Simulation summary

Formula, Symmetry, Theory, Frequency of the softest optical mode at the Brillouin-zone center [cm-1], max. Gamma-point phonon frequency (incl. LO/TO splitting) [cm-1], out-of-plane static relative permittivity ε_r
Ga2 S1 Se1, P-3m1, r2SCAN+rVV10, 20, 343, 5.67